Simulation summary

1. orthorhombic TaIrP (#62): r2SCAN meta-GGA cell parameter a 6.065 Å, lattice constant b 3.953 Å, unit-cell parameter c 7.212 Å, mass density 15.53 g/cm^3, avg. NN distance rNN 2.359 Å, mean interatomic distance between iridium and its 12 nearest neighbouring atoms 2.739 Å